Computed values

[optB88-vdW] Ta5Pt [Cmmm, No. 65] (remark: doubtful: it includes the strain energy of another functional's geometry): formation energy = -0.23 eV per atom
[DFT-HSE06] Hf2Sn [I4/mmm] (remark: doubtful: it includes the strain energy of another functional's geometry): formation energy = -0.36 eV per atom
[DFT-r2SCAN] KGeP [R3m]: formation energy = -0.37 eV per atom
[BEEF-vdW] AuSn2 [Pnnm] (remark: doubtful: it relaxed to a cell whose proportions differ from the given one's by over 8%): formation energy = -0.07 eV per atom; vs experiment: AuSn2 (Pbca): formation enthalpy = -10.14 kcal/mol (298.15 K)
[AM05] CuNiSn4 [P4/mmm, No. 123]: formation energy = -0.12 eV per atom
[PET-OMAD-S (machine-learned potential)] Sr3AuN [Pm-3m, No. 221]: formation energy = -0.57 eV per atom
[SevenNet-l3i5 (machine-learned potential)] CsNa2CuO2 [I4/mmm, No. 139]: formation energy = -1.11 eV per atom
[LDA+SOC] Mg4TaNbN6 [C2] (remark: doubtful: it includes the strain energy of another functional's geometry): formation energy = -1.35 eV per atom